Simulation summary

Compound, Space group, System, Method, E_vac − EF [eV]
ordered In0.5Al0.5Se(110), "I4/mcm, tetragonal", -, r²SCAN, 4.7
Mg2MnGa3(112), "Cmcm, orthorhombic", -, r²SCAN, 3.8
BaMg2Cu(130), "Cmcm, orthorhombic", -, r²SCAN, 3.0
Lu3CO2(10-1), "C2/c, monoclinic", -, r²SCAN, 2.6
MgCu2-type BaRh2(331), -, -, r²SCAN, 2.8
Cu4AuAl(310), "C2/m, monoclinic", -, r²SCAN, 4.9
Ba2Sb(100), "I4/mmm, tetragonal", -, r²SCAN+rVV10, 2.5
Ta6Nb5(51-1), "C2/m, monoclinic", -, r²SCAN+rVV10, 4.8
YGe2(010), "Cmmm, orthorhombic", -, r²SCAN, 4.6
Ni2CuB(10-1), "C2/m, monoclinic", nonmagnetic calculation, r²SCAN, 4.9
CeOs2Si2(105), "I4/mmm, tetragonal", -, GGA-PBEsol, 3.8
Zr5CuBi3(10-10), "P6_3/mcm, hexagonal", -, r²SCAN, 4.0
TbNiIn2, Cmcm, "(010) surface, no spin", r²SCAN+rVV10, 3.3
ScCoGa5(112), "P4/mmm, tetragonal", nonmagnetic calculation, r²SCAN, 4.5
Y5BS4, I4/m, (310) surface, r²SCAN, 2.6
Sr2Cu2In, Immm, (011) surface, r²SCAN, 2.2
Hf4N, Pm-3m, (111) surface, r²SCAN, 4.3
Mg3Ag4(112), "I4/mmm, tetragonal", -, r²SCAN, 4.0
Zr4ON3(201), "Cmmm, orthorhombic", -, r²SCAN, 2.0
YRh2Si, P63/mmc, (10-12) surface, r²SCAN, 3.7
Pd5Te2(311), "C2/c, monoclinic", -, r²SCAN, 4.7
Sr2NbO4(001), "I4/mmm, tetragonal", -, r²SCAN, 2.2
B2 iron rhodium(211), "Pm-3m, cubic", -, r²SCAN, 4.3
Sc3Fe7B2, R-3m, (0001) surface, r²SCAN, 3.1